Computed values

PBEsol predicts that a two-dimensional structure of InGa$_{5}$Se$_{3}$Te$_{2}$S has an average in-plane Young's modulus of the sheet of 62.79 N/m.